Simulation summary

Within optB88-vdW, BaMg2SeS2 in Immm (-3% uniaxial strain parallel to [001]) is found to have a mean atomic volume of 24.6 A^3/atom.